First-principles data

Sr4Zr3(CN2)10 in P2221, orthorhombic / DFT-r2SCAN / mass per unit volume 2.80 g/cm3 / energy above the lowest-energy combination of other phases 21 meV atom⁻¹ / energy of cohesion 6.07 eV/atom
cadmium hexacyanoruthenate(II) in P-31m, trigonal / r2SCAN+rVV10 / mass per unit volume 3.51 g/cm3 / energy above the lowest-energy combination of other phases 156 meV atom⁻¹ / energy of cohesion 5.50 eV/atom
VTcBC in Cmcm, orthorhombic / DFT-r2SCAN / mass per unit volume 7.53 g/cm3 / energy above the lowest-energy combination of other phases 3 meV atom⁻¹ / energy of cohesion 6.70 eV/atom / DOS(EF) 0.42 per eV per atom
Zr2CO in R-3m, rhombohedral / DFT-r2SCAN / mass per unit volume 6.90 g/cm3 / energy above the lowest-energy combination of other phases 26 meV atom⁻¹ / energy of cohesion 7.43 eV/atom / DOS(EF) 0.26 per eV per atom
CaCuScS3 in Cmcm / DFT-r2SCAN / mass per unit volume 3.58 g/cm3 / energy above the lowest-energy combination of other phases 2 meV atom⁻¹ / energy of cohesion 4.96 eV/atom
K3BP2 in P21/c / r2SCAN+rVV10 / mass per unit volume 1.77 g/cm3 / energy of cohesion 3.23 eV/atom [lab value: K3BP2 (monoclinic): density 1.802 g/cm³ (single crystal, X-ray density)]
zirconium silicon selenide in P4/nmm, tetragonal / rev-vdW-DF2 / mass per unit volume 5.93 g/cm3 / energy above the lowest-energy combination of other phases -117 meV atom⁻¹ / DOS(EF) 0.11 per eV per atom [lab value: density 5.98 g/cm³ (tetragonal, X-ray density)]
YMgHgCd in F-43m, cubic / DFT-r2SCAN / mass per unit volume 7.77 g/cm3 / energy above the lowest-energy combination of other phases 4 meV atom⁻¹ / energy of cohesion 2.27 eV/atom / DOS(EF) 0.31 per eV per atom
indium(II) sulfide in Pnnm, orthorhombic / DFT-r2SCAN / mass per unit volume 4.91 g/cm3 / energy above the lowest-energy combination of other phases -37 meV atom⁻¹ / energy of cohesion 3.38 eV/atom [lab value: density 5.2 g/cm³ (orthorhombic, 298 K)]
Na2CaMgF6 in P21/c / DFT-r2SCAN / mass per unit volume 2.96 g/cm3 / energy above the lowest-energy combination of other phases 41 meV atom⁻¹ / energy of cohesion 4.70 eV/atom
RbBi2F7 in Cmm2, orthorhombic / DFT-PBE / mass per unit volume 5.42 g/cm3 / energy above the lowest-energy combination of other phases -1 meV atom⁻¹ / energy of cohesion 3.92 eV/atom
LaGaSi in P-6m2, hexagonal / DFT-r2SCAN / mass per unit volume 5.83 g/cm3 / energy above the lowest-energy combination of other phases 13 meV atom⁻¹ / energy of cohesion 4.61 eV/atom / DOS(EF) 0.24 per eV per atom
TiNb4In in Cmmm, orthorhombic / DFT-PBEsol / mass per unit volume 8.30 g/cm3 / DOS(EF) 1.02 per eV per atom
diplatinum silicide in P-62m, hexagonal / DFT-r2SCAN / mass per unit volume 15.90 g/cm3 / energy above the lowest-energy combination of other phases 122 meV atom⁻¹ / energy of cohesion 5.99 eV/atom / DOS(EF) 0.18 per eV per atom [lab value: density 16.271 g/cm³ (β, Fe2P type, X-ray density)]
ScIrAl5 in P4/mmm / DFT-r2SCAN / mass per unit volume 5.19 g/cm3 / energy above the lowest-energy combination of other phases 7 meV atom⁻¹ / energy of cohesion 4.85 eV/atom / DOS(EF) 0.27 per eV per atom
NaCaAs in Pnma, orthorhombic / r2SCAN+rVV10 / mass per unit volume 3.17 g/cm3 / energy of cohesion 3.17 eV/atom
TaNbSe2Cl2 in Pmn21, orthorhombic / DFT-r2SCAN / mass per unit volume 6.33 g/cm3 / energy above the lowest-energy combination of other phases 51 meV atom⁻¹ / energy of cohesion 4.86 eV/atom
RbMgCl3 in P63/mmc / r2SCAN+rVV10 / mass per unit volume 2.79 g/cm3 / energy above the lowest-energy combination of other phases 5 meV atom⁻¹ / energy of cohesion 3.62 eV/atom [lab value: RbMgCl3 (6H, P63/mmc): density 2.77 g/cm³ (single crystal)]
diyttrium tricarbonate in C2, monoclinic / DFT-r2SCAN / mass per unit volume 3.66 g/cm3 / energy of cohesion 6.37 eV/atom
Ba5Mg30P7 in P4/mmm, tetragonal / DFT-r2SCAN / mass per unit volume 2.64 g/cm3 / energy above the lowest-energy combination of other phases 72 meV atom⁻¹ / energy of cohesion 2.45 eV/atom / DOS(EF) 0.30 per eV per atom
LiSrCuO3 in Amm2, orthorhombic / r2SCAN+rVV10 / mass per unit volume 4.53 g/cm3 / energy of cohesion 4.50 eV/atom / DOS(EF) 0.336 per eV per atom
PtPo in P63/mmc, hexagonal / r2SCAN+rVV10 / mass per unit volume 14.37 g/cm3 / energy above the lowest-energy combination of other phases 97 meV atom⁻¹ / energy of cohesion 4.42 eV/atom / DOS(EF) 0.53 per eV per atom
SnO in Pnma / optB86b-vdW / mass per unit volume 5.89 g/cm3 [lab value: SnO (P4/nmm): density 6.53 g/cm³ (specific gravity)]
ThSn2 in Cmcm / r2SCAN+rVV10 / mass per unit volume 9.22 g/cm3 / energy above the lowest-energy combination of other phases -47 meV atom⁻¹ / energy of cohesion 5.05 eV/atom / DOS(EF) 0.34 per eV per atom
CsAlS2 in C2/c, monoclinic / r2SCAN+rVV10 / mass per unit volume 3.09 g/cm3 / energy above the lowest-energy combination of other phases -75 meV atom⁻¹ / energy of cohesion 4.23 eV/atom
lithium fluoride in P63/mmc, hexagonal / DFT-r2SCAN / mass per unit volume 2.70 g/cm3 / energy of cohesion 4.35 eV/atom [lab value: LiF (Fm-3m): cohesive energy 849 kJ/mol (enthalpy of atomization); LiF (cubic, Fm-3m): density 2.635 g/cm³ (293 K)]
SrLaNb2O6 in Fm-3m / DFT-r2SCAN / mass per unit volume 6.37 g/cm3 / energy above the lowest-energy combination of other phases 139 meV atom⁻¹ / energy of cohesion 6.60 eV/atom / DOS(EF) 0.26 per eV per atom
CaZn2Sb2 in P-3m1, trigonal / r2SCAN+rVV10 / mass per unit volume 5.48 g/cm3 / energy above the lowest-energy combination of other phases -40 meV atom⁻¹ / energy of cohesion 2.79 eV/atom
PoO(OH)F in P212121, orthorhombic / r2SCAN+rVV10 / mass per unit volume 7.60 g/cm3 / energy above the lowest-energy combination of other phases 29 meV atom⁻¹ / energy of cohesion 3.72 eV/atom
Si2TeO7 in P-1, triclinic / r2SCAN+rVV10 / mass per unit volume 3.84 g/cm3 / energy above the lowest-energy combination of other phases 40 meV atom⁻¹ / energy of cohesion 5.41 eV/atom
Th3RuAl3Si2 in P-62m, hexagonal / DFT-r2SCAN / mass per unit volume 8.16 g/cm3 / energy of cohesion 5.59 eV/atom / DOS(EF) 0.516 per eV per atom
BaMg2PbH2 in P-3m1, trigonal / DFT-r2SCAN / mass per unit volume 4.60 g/cm3 / energy above the lowest-energy combination of other phases 40 meV atom⁻¹ / energy of cohesion 2.59 eV/atom / DOS(EF) 0.04 per eV per atom